Calculated properties

Calculations on hexagonal MgAg5 [#189] with phonons alone in r²SCAN, at 300 K yield an electron mean free path λ at 300 K (r2SCAN, with any SOC correction) of 31.4 nm and an intrinsic (phonon-limited) resistivity ρe-ph at T = 300 K (r²SCAN plus SOC correction, if any) of 3.26 micro-ohm cm.
Calculations on Nb4SiC3 MAX phase with phonons alone in r²SCAN, at 300 K yield an electron mean free path λ at 300 K (r2SCAN, with any SOC correction) of 2.8 nm and an intrinsic (phonon-limited) resistivity ρe-ph at T = 300 K (r²SCAN plus SOC correction, if any) of 50.48 micro-ohm cm.
Calculations on orthorhombic Zr3CBi [#63] with the Boltzmann equation for a metal (on r²SCAN's electron-phonon coupling, with PBEsol's spin-orbit correction) yield an electron mean free path λ at 300 K (r2SCAN, with any SOC correction) of 4.7 nm, an intrinsic (phonon-limited) resistivity ρe-ph at T = 300 K (r²SCAN plus SOC correction, if any) of 52.28 micro-ohm cm, a 300 K resistivity of 8-nm-wide square nanowires from r2SCAN, corrected for spin-orbit interaction where applicable of 47.4 micro-ohm cm, a Drude relaxation time at 300 K of 10.67 fs, a ratio of worst-direction to best-direction resistivity in r2SCAN, after any SOC correction of 2.97 and an electrical resistivity due to phonon scattering at 300 K in the direction of highest conductivity (r²SCAN plus any spin-orbit coupling correction) of 33.68 micro-ohm cm.
Calculations on ScHf2N3 [P-3m1] with the Boltzmann equation for a metal (on r²SCAN's electron-phonon coupling, with PBEsol's spin-orbit correction) yield an electron mean free path λ at 300 K (r2SCAN, with any SOC correction) of 6.7 nm, an intrinsic (phonon-limited) resistivity ρe-ph at T = 300 K (r²SCAN plus SOC correction, if any) of 15.07 micro-ohm cm, a 300 K resistivity of 8-nm-wide square nanowires from r2SCAN, corrected for spin-orbit interaction where applicable of 24.9 micro-ohm cm, a Drude momentum relaxation time of electrons at 300 K in r2SCAN, with any spin-orbit coupling correction included of 6.5 fs, a ratio of worst-direction to best-direction resistivity in r2SCAN, after any SOC correction of 1.14 and an electrical resistivity due to phonon scattering at 300 K in the direction of highest conductivity (r²SCAN plus any spin-orbit coupling correction) of 14.46 micro-ohm cm.
Calculations on tetragonal NbSiSb [#129] with the Boltzmann equation for a metal (on r²SCAN's electron-phonon coupling, with PBEsol's spin-orbit correction) yield an electron mean free path λ at 300 K (r2SCAN, with any SOC correction) of 22.8 nm, an intrinsic (phonon-limited) resistivity ρe-ph at T = 300 K (r²SCAN plus SOC correction, if any) of 22.81 micro-ohm cm, a 300 K resistivity of 8-nm-wide square nanowires from r2SCAN, corrected for spin-orbit interaction where applicable of 78.8 micro-ohm cm, a Drude momentum relaxation time of electrons at 300 K in r2SCAN, with any spin-orbit coupling correction included of 44.7 fs, a resistivity anisotropy ρ_max/ρ_min of 1.29 and a lowest principal resistivity ρ_min at 300 K (phonon scattering only) of 21.10 micro-ohm cm.
With phonons alone in r²SCAN, at 300 K, we obtain for monoclinic CaRuSi2 [#11] an electron mean free path λ at 300 K (r2SCAN, with any SOC correction) of 7.5 nm and an intrinsic (phonon-limited) resistivity ρe-ph at T = 300 K (r²SCAN plus SOC correction, if any) of 27.02 micro-ohm cm.
With phonons alone in r²SCAN, at 300 K, we obtain for orthorhombic Sc3Mg2Tc [#65] an electron mean free path λ at 300 K (r2SCAN, with any SOC correction) of 4.7 nm and a phonon-limited electrical resistivity at 300 K of 47.59 micro-ohm cm.
With phonons alone in r²SCAN, at 300 K, we obtain for rhombohedral Y4As3 [#166] an electron mean free path λ at 300 K (r2SCAN, with any SOC correction) of 10.3 nm and a phonon-limited electrical resistivity at 300 K of 49.29 micro-ohm cm.
Calculations on cubic YPd3S4 [#223] with phonons alone in r²SCAN, at 300 K yield an electron mean free path λ at 300 K (r2SCAN, with any SOC correction) of 4.1 nm and a phonon-limited electrical resistivity at 300 K of 92.17 micro-ohm cm.
With phonons alone in r²SCAN, at 300 K, we obtain for Ba2Cu6P5 [I4/mmm] an electron mean free path λ at 300 K (r2SCAN, with any SOC correction) of 5.7 nm and a phonon-limited electrical resistivity at 300 K of 27.45 micro-ohm cm.
Calculations on orthorhombic SrTc4As2 [#65] with phonons alone in r²SCAN, at 300 K yield an electron mean free path λ at 300 K (r2SCAN, with any SOC correction) of 4.1 nm and a phonon-limited electrical resistivity at 300 K of 45.83 micro-ohm cm.
Calculations on rhombohedral Cu3Si2 [#166] with phonons alone in r²SCAN, at 300 K yield an electron mean free path λ at 300 K (r2SCAN, with any SOC correction) of 10.6 nm and a phonon-limited electrical resistivity at 300 K of 10.26 micro-ohm cm.
Calculations on rhombohedral Pd2Te3 [#166] with the Boltzmann equation for a metal (on r²SCAN's electron-phonon coupling, with PBEsol's spin-orbit correction) yield an electron mean free path λ at 300 K (r2SCAN, with any SOC correction) of 6.8 nm, an intrinsic (phonon-limited) resistivity ρe-ph at T = 300 K (r²SCAN plus SOC correction, if any) of 31.03 micro-ohm cm, a 300 K resistivity of 8-nm-wide square nanowires from r2SCAN, corrected for spin-orbit interaction where applicable of 42.1 micro-ohm cm, a Drude momentum relaxation time of electrons at 300 K in r2SCAN, with any spin-orbit coupling correction included of 9.6 fs, a resistivity anisotropy ρ_max/ρ_min of 2.51 and a lowest principal resistivity ρ_min at 300 K (phonon scattering only) of 24.81 micro-ohm cm.
Calculations on rhombohedral Y5Zr3N8 [#166] with phonons alone in r²SCAN, at 300 K yield an electron mean free path λ at 300 K (r2SCAN, with any SOC correction) of 9.9 nm and an intrinsic (phonon-limited) resistivity ρe-ph at T = 300 K (r²SCAN plus SOC correction, if any) of 14.99 micro-ohm cm.
With phonons alone in r²SCAN, at 300 K, we obtain for trigonal Li3Cu2Al4 [#164] an electron mean free path λ at 300 K (r2SCAN, with any SOC correction) of 33.6 nm and an intrinsic (phonon-limited) resistivity ρe-ph at T = 300 K (r²SCAN plus SOC correction, if any) of 5.95 micro-ohm cm.
With the Boltzmann equation for a metal (on r²SCAN's electron-phonon coupling, with PBEsol's spin-orbit correction), we obtain for LuBeGe [P-6m2] an electron mean free path λ at 300 K (r2SCAN, with any SOC correction) of 9.4 nm, a phonon-limited electrical resistivity at 300 K of 16.05 micro-ohm cm, a 300 K resistivity of 8-nm-wide square nanowires from r2SCAN, corrected for spin-orbit interaction where applicable of 29.2 micro-ohm cm, a Drude momentum relaxation time of electrons at 300 K in r2SCAN, with any spin-orbit coupling correction included of 12.5 fs, a ratio of worst-direction to best-direction resistivity in r2SCAN, after any SOC correction of 1.24 and an electrical resistivity due to phonon scattering at 300 K in the direction of highest conductivity (r²SCAN plus any spin-orbit coupling correction) of 15.00 micro-ohm cm.
With the Boltzmann equation for a metal (on r²SCAN's electron-phonon coupling, with PBEsol's spin-orbit correction), we obtain for SbAs [R3m] an electron mean free path λ at 300 K (r2SCAN, with any SOC correction) of 21.1 nm, an intrinsic (phonon-limited) resistivity ρe-ph at T = 300 K (r²SCAN plus SOC correction, if any) of 44.00 micro-ohm cm, a 300 K resistivity of 8-nm-wide square nanowires from r2SCAN, corrected for spin-orbit interaction where applicable of 117.5 micro-ohm cm, a Drude momentum relaxation time of electrons at 300 K in r2SCAN, with any spin-orbit coupling correction included of 28.6 fs, a resistivity anisotropy ρ_max/ρ_min of 1.09 and a lowest principal resistivity ρ_min at 300 K (phonon scattering only) of 41.46 micro-ohm cm.
Calculations on SrPdCu [Imma] with phonons alone in r²SCAN, at 300 K yield an electron mean free path λ at 300 K (r2SCAN, with any SOC correction) of 18.7 nm and an intrinsic (phonon-limited) resistivity ρe-ph at T = 300 K (r²SCAN plus SOC correction, if any) of 13.86 micro-ohm cm.
With the Boltzmann equation for a metal (on r²SCAN's electron-phonon coupling, with PBEsol's spin-orbit correction), we obtain for monoclinic ScZr2Te4 [#12] an electron mean free path λ at 300 K (r2SCAN, with any SOC correction) of 1.5 nm, an intrinsic (phonon-limited) resistivity ρe-ph at T = 300 K (r²SCAN plus SOC correction, if any) of 289.63 micro-ohm cm, a 300 K resistivity of 8-nm-wide square nanowires from r2SCAN, corrected for spin-orbit interaction where applicable of 241.7 micro-ohm cm, a Drude momentum relaxation time of electrons at 300 K in r2SCAN, with any spin-orbit coupling correction included of 3.3 fs, a resistivity anisotropy ρ_max/ρ_min of 3.22 and a lowest principal resistivity ρ_min at 300 K (phonon scattering only) of 222.35 micro-ohm cm.
With phonons alone in r²SCAN, at 300 K, we obtain for Zr6Ti12O [R-3m] an electron mean free path λ at 300 K (r2SCAN, with any SOC correction) of 1.8 nm and a phonon-limited electrical resistivity at 300 K of 119.42 micro-ohm cm.
With the Boltzmann equation for a metal (on r²SCAN's electron-phonon coupling, with PBEsol's spin-orbit correction), we obtain for Hf2Pd [I4/mmm] an electron mean free path λ at 300 K (r2SCAN, with any SOC correction) of 7.7 nm, an intrinsic (phonon-limited) resistivity ρe-ph at T = 300 K (r²SCAN plus SOC correction, if any) of 18.15 micro-ohm cm, a 300 K resistivity of 8-nm-wide square nanowires from r2SCAN, corrected for spin-orbit interaction where applicable of 31.4 micro-ohm cm, a Drude momentum relaxation time of electrons at 300 K in r2SCAN, with any spin-orbit coupling correction included of 12.4 fs, a resistivity anisotropy ρ_max/ρ_min of 1.23 and a lowest principal resistivity ρ_min at 300 K (phonon scattering only) of 17.03 micro-ohm cm.
Calculations on HfTaC2 [R-3m] with the Boltzmann equation for a metal (on r²SCAN's electron-phonon coupling, with PBEsol's spin-orbit correction) yield an electron mean free path λ at 300 K (r2SCAN, with any SOC correction) of 6.2 nm, an intrinsic (phonon-limited) resistivity ρe-ph at T = 300 K (r²SCAN plus SOC correction, if any) of 17.03 micro-ohm cm, a 300 K resistivity of 8-nm-wide square nanowires from r2SCAN, corrected for spin-orbit interaction where applicable of 30.4 micro-ohm cm, a Drude momentum relaxation time of electrons at 300 K in r2SCAN, with any spin-orbit coupling correction included of 7.0 fs, a resistivity anisotropy ρ_max/ρ_min of 1.12 and a lowest principal resistivity ρ_min at 300 K (phonon scattering only) of 15.83 micro-ohm cm.
Calculations on tetragonal Ca2ScNi7P3 [#119] with phonons alone in r²SCAN, at 300 K yield an electron mean free path λ at 300 K (r2SCAN, with any SOC correction) of 5.5 nm and a phonon-limited electrical resistivity at 300 K of 41.67 micro-ohm cm.
With phonons alone in r²SCAN, at 300 K, we obtain for orthorhombic CaZn2 [#74] an electron mean free path λ at 300 K (r2SCAN, with any SOC correction) of 7.8 nm and an intrinsic (phonon-limited) resistivity ρe-ph at T = 300 K (r²SCAN plus SOC correction, if any) of 21.22 micro-ohm cm.
With the Boltzmann equation for a metal (on r²SCAN's electron-phonon coupling, with PBEsol's spin-orbit correction), we obtain for orthorhombic NbW2B4 [#71] an electron mean free path λ at 300 K (r2SCAN, with any SOC correction) of 6.5 nm, an intrinsic (phonon-limited) resistivity ρe-ph at T = 300 K (r²SCAN plus SOC correction, if any) of 16.61 micro-ohm cm, a 300 K resistivity of 8-nm-wide square nanowires from r2SCAN, corrected for spin-orbit interaction where applicable of 26.3 micro-ohm cm, a Drude relaxation time at 300 K of 8.07 fs, a ratio of worst-direction to best-direction resistivity in r2SCAN, after any SOC correction of 1.19 and an electrical resistivity due to phonon scattering at 300 K in the direction of highest conductivity (r²SCAN plus any spin-orbit coupling correction) of 15.15 micro-ohm cm.
Calculations on cubic Ti2MoIr [#225] with the Boltzmann equation for a metal (on r²SCAN's electron-phonon coupling, with PBEsol's spin-orbit correction) yield an electron mean free path λ at 300 K (r2SCAN, with any SOC correction) of 5.5 nm, an intrinsic (phonon-limited) resistivity ρe-ph at T = 300 K (r²SCAN plus SOC correction, if any) of 19.97 micro-ohm cm, a 300 K resistivity of 8-nm-wide square nanowires from r2SCAN, corrected for spin-orbit interaction where applicable of 31.8 micro-ohm cm, a Drude relaxation time at 300 K of 9.18 fs, a ratio of worst-direction to best-direction resistivity in r2SCAN, after any SOC correction of 1.00 and an electrical resistivity due to phonon scattering at 300 K in the direction of highest conductivity (r²SCAN plus any spin-orbit coupling correction) of 19.97 micro-ohm cm.
With phonons alone in r²SCAN, at 300 K, we obtain for tetragonal ZrNb2Pd9 [#139] an electron mean free path λ at 300 K (r2SCAN, with any SOC correction) of 16.3 nm and an intrinsic (phonon-limited) resistivity ρe-ph at T = 300 K (r²SCAN plus SOC correction, if any) of 12.03 micro-ohm cm.
Calculations on orthorhombic Ni5SnAs2 [#71] with the Boltzmann equation for a metal (on r²SCAN's electron-phonon coupling, with PBEsol's spin-orbit correction) yield an electron mean free path λ at 300 K (r2SCAN, with any SOC correction) of 5.2 nm, a phonon-limited electrical resistivity at 300 K of 29.73 micro-ohm cm, a 300 K resistivity of 8-nm-wide square nanowires from r2SCAN, corrected for spin-orbit interaction where applicable of 29.6 micro-ohm cm, a Drude momentum relaxation time of electrons at 300 K in r2SCAN, with any spin-orbit coupling correction included of 9.9 fs, a ratio of worst-direction to best-direction resistivity in r2SCAN, after any SOC correction of 1.98 and an electrical resistivity due to phonon scattering at 300 K in the direction of highest conductivity (r²SCAN plus any spin-orbit coupling correction) of 20.21 micro-ohm cm.
Calculations on B20 PdAl with phonons alone in r²SCAN, at 300 K yield an electron mean free path λ at 300 K (r2SCAN, with any SOC correction) of 15.3 nm and an intrinsic (phonon-limited) resistivity ρe-ph at T = 300 K (r²SCAN plus SOC correction, if any) of 13.36 micro-ohm cm.
With the Boltzmann equation for a metal (on r²SCAN's electron-phonon coupling, with PBEsol's spin-orbit correction), we obtain for orthorhombic ThRu [#63] an electron mean free path λ at 300 K (r2SCAN, with any SOC correction) of 4.5 nm, an intrinsic (phonon-limited) resistivity ρe-ph at T = 300 K (r²SCAN plus SOC correction, if any) of 41.41 micro-ohm cm, a 300 K resistivity of 8-nm-wide square nanowires from r2SCAN, corrected for spin-orbit interaction where applicable of 45.6 micro-ohm cm, a Drude relaxation time at 300 K of 8.94 fs, a ratio of worst-direction to best-direction resistivity in r2SCAN, after any SOC correction of 3.60 and an electrical resistivity due to phonon scattering at 300 K in the direction of highest conductivity (r²SCAN plus any spin-orbit coupling correction) of 30.93 micro-ohm cm.
With the Boltzmann equation for a metal (on r²SCAN's electron-phonon coupling, with PBEsol's spin-orbit correction), we obtain for tetragonal Hf2ZrGe2 [#127] an electron mean free path λ at 300 K (r2SCAN, with any SOC correction) of 4.0 nm, a phonon-limited electrical resistivity at 300 K of 42.06 micro-ohm cm, a 300 K resistivity of 8-nm-wide square nanowires from r2SCAN, corrected for spin-orbit interaction where applicable of 46.9 micro-ohm cm, a Drude momentum relaxation time of electrons at 300 K in r2SCAN, with any spin-orbit coupling correction included of 9.8 fs, a ratio of worst-direction to best-direction resistivity in r2SCAN, after any SOC correction of 1.29 and an electrical resistivity due to phonon scattering at 300 K in the direction of highest conductivity (r²SCAN plus any spin-orbit coupling correction) of 35.72 micro-ohm cm.
Calculations on tetragonal Y4HfN5 [#79] with the Boltzmann equation for a metal (on r²SCAN's electron-phonon coupling, with PBEsol's spin-orbit correction) yield an electron mean free path λ at 300 K (r2SCAN, with any SOC correction) of 11.1 nm, a phonon-limited electrical resistivity at 300 K of 22.88 micro-ohm cm, a 300 K resistivity of 8-nm-wide square nanowires from r2SCAN, corrected for spin-orbit interaction where applicable of 41.3 micro-ohm cm, a Drude momentum relaxation time of electrons at 300 K in r2SCAN, with any spin-orbit coupling correction included of 13.1 fs, a ratio of worst-direction to best-direction resistivity in r2SCAN, after any SOC correction of 1.18 and an electrical resistivity due to phonon scattering at 300 K in the direction of highest conductivity (r²SCAN plus any spin-orbit coupling correction) of 20.57 micro-ohm cm.